DFT results

* silica (SiO₂) [I-42d, #122], neutral O vacancy: r2SCAN with the RPA's correction energy to create a vacancy of the most electronegative constituent (RPA-corrected) 5.42 eV